Calculated properties

The neutral Ni_Co defect in RuCoNiAl in F-43m, No. 216 (pure-element reservoirs, 32-atom supercell) was studied in DFT (PBEsol), where its formation energy E_f equals -0.33 eV. In experiments on SrO (Fm-3m), the electron affinity is 1 eV. The (001) surface of rock-salt SrO in Fm-3m (10.4 Å film) was studied in DFT (PBEsol), where its CBM depth below vacuum equals 1.14 eV. Within RPBE, TiSiC2 in R3m (under -1% of biaxial strain in the (0001) plane (on the ordered crystal's own axes)) is found to have a theoretical largest energy gap near the Fermi level of 1.289 eV and a theoretical HOMO-LUMO energy gap ΔEHL of 1.289 eV. K2Pb2Si2O7(10-10) surface in P-3, No. 147 (14.9 Å thick film) was studied in DFT (PBE), where its surface energy per unit area equals 0.45 J m⁻². pyrochlore Bi2Sn2O7 in Fd-3m, No. 227 was studied in DFT (PBE), where its lattice parameter a equals 10.75 angstrom, its mass per unit volume equals 8.206 g cm⁻³, its mean nearest-neighbour (NN) spacing equals 2.159 angstrom and its average distance d_avg from Sn to the 6 nearest atoms equals 2.095 angstrom. AuCuSn2(11-20) surface in P-3m1, No. 164 (8.5 Å thick film) was studied in DFT (PBEsol), where its surface energy per unit area equals 0.89 J m⁻². Within SCAN, AlB5O in C2/m, No. 12 (remark: doubtful: it includes the strain energy of another functional's geometry) is found to have a formation energy referenced to the R-3m phases of B6O and Al6O of 156.6 meV/atom. CoCu in C2/m was studied in PET-OMat-S (machine-learned potential), where its mean atomic volume equals 11.4 Å³/atom. The N_O defect in Na3SbO3 in I-43m, No. 217 (substitution level 1/12) was studied in DFT (PBEsol) (remark: doubtful), where its largest single-site spin moment (m_max) equals 0.387 μB. Within r2SCAN meta-GGA, the (010) surface of SnGeTe2 in Cm (6.4 Å film) is found to have an ionization energy of 4.57 eV. Within BLYP, TiSi(100) surface in Cmmm, No. 65 (3.6 Å thick film) (remark: doubtful: it includes the strain energy of another functional's geometry) is found to have a surface energy per unit area of 0.94 J m⁻². Within PBE+D3(BJ), a neutral Al-on-Sb antisite in Al3As2Sb in I-4m2 (54-atom cell, from the pure elements) (remark: doubtful: it includes the strain energy of another functional's geometry) is found to have a formation energy E_f of 2.22 eV. In the lab, undoped GaN (2H, P63mc) shows a band gap of 3.4 eV. The neutral H_i defect in wurtzite GaN (supercell of 36 atoms) was studied in DFT (PBE), where its theoretical largest energy gap near the Fermi level equals 1.975 eV and its theoretical HOMO-LUMO energy gap ΔEHL equals 0.000 eV. A (100) film of NiSi (approximately 10 Å thick, with Al on the outermost Si sites) was studied in revPBE, where its work function Φ equals 4.05 eV. In2GaAs3(010) surface in Cc, No. 9 (19.0 Å thick film) was studied in vdW-DF-C09, where its CBM depth below vacuum equals 4.36 eV. Co4SiGe in Pmc2_1, No. 26 was studied in DFT (PBEsol), where its net magnetic moment μ equals 0.19 Bohr magnetons per atom. Co(111) surface in Fm-3m, No. 225 (14.2 Å thick film) was studied in DFT (PBE), where its mean nearest-neighbour (NN) spacing equals 2.453 angstrom, its extent of the slab's atomic coordinates along the surface normal equals 12.09 angstrom and its minimum nearest-neighbour distance equals 2.433 angstrom. Within DFT (PBE), ZrTiSi2(100) surface in Pmn2_1, No. 31 (5.6 Å thick film) is found to have a mean nearest-neighbour (NN) spacing of 2.502 angstrom, an extent of the slab's atomic coordinates along the surface normal of 3.918 angstrom and a minimum nearest-neighbour distance of 2.396 angstrom. Within DFT (PBEsol), the Y_Eu defect in cubic EuF2 (with 12.5% yttrium) is found to have a lattice parameter a of 5.731 angstrom, an average nearest-neighbor distance at the 8-coordinate dopant site of 2.285 angstrom and a volumetric strain based on volume per atom of -0.991 %. beta-BaZn2P2(101) surface (7.6 Å thick film) was studied in PET-MAD-S 1.6 (machine-learned potential), where its surface energy per unit area equals 0.72 J m⁻². As measured, SnS (Pnma) has an ionisation energy of 4.71 eV (single crystal, 300 K, XPS). Within DFT-LDA, SnS(010) surface in Pnma, No. 62 (4.0 Å thick film) is found to have an ionization energy of 5.29 eV. The (100) surface of TaTiSi2 in Cmmm (8.9 Å film) was studied in PW91 (remark: doubtful: it includes the strain energy of another functional's geometry), where its surface energy per unit area equals 1.93 J m⁻². The neutral Ga_i defect in Ga3SbAs2 in P3m1, No. 156 (pure-element reservoirs, 24-atom supercell) was studied in PET-OMat-S+D3(BJ) (machine-learned potential), where its formation energy E_f equals 1.70 eV. The neutral Cs_i defect in CsInMoWO8 in P3m1, No. 156 (supercell of 36 atoms) was studied in DFT (PBE), where its displacement d_max of the most displaced host atom equals 0.773 angstrom. wurtzite CdTe(10-10) surface in P6_3mc, No. 186 (4.0 Å thick film) was studied in PBEsol+D3(BJ) (remark: doubtful: it includes the strain energy of another functional's geometry), where its surface energy per unit area equals 0.39 J m⁻². LiIO3 in P3, No. 143 was studied in r2SCAN meta-GGA, where its lattice parameter a equals 5.459 angstrom and its cell parameter along the c axis equals 5.103 angstrom. A sheet of HfSSe in P3m1 (2 layers) was studied in r2SCAN meta-GGA (remark: doubtful), where its CBM depth below vacuum equals 5.00 eV. The (11-20) surface of SnSi2CGe2 in P3m1 (3.8 Å film) was studied in DFT (PBEsol), where its mean nearest-neighbour (NN) spacing equals 2.129 angstrom, its extent of the slab's atomic coordinates along the surface normal equals 2.761 angstrom and its minimum nearest-neighbour distance equals 1.796 angstrom. When LaNbO4 (monoclinic, C2/c) is measured, the density is 5.906 g/cm³ (powder, X-ray density, XRD unit cell). LaNbO4 in I4_1/a, No. 88 was studied in DFT (PBEsol), where its lattice parameter a equals 5.373 angstrom, its cell parameter along the c axis equals 11.51 angstrom, its mass per unit volume equals 5.915 g cm⁻³, its mean nearest-neighbour (NN) spacing equals 1.970 angstrom and its minimum nearest-neighbour distance equals 1.867 angstrom. Within DFT-LDA, a neutral In-on-Ga antisite (site 2 of 3) in InGa3O6 in Cm (30-atom cell, from the pure elements) (remark: doubtful: it includes the strain energy of another functional's geometry) is found to have a formation energy E_f of 1.42 eV. The neutral Pd_i defect in LiPdO6Cl in P312, No. 149 (pure-element reservoirs, 27-atom supercell) was studied in DFT (PBE) (remark: doubtful), where its formation energy E_f equals -2.32 eV. Within DFT (PBEsol), K2HgO2(100) surface in I4/mmm, No. 139 (3.9 Å thick film) is found to have a CBM depth below vacuum of 0.89 eV.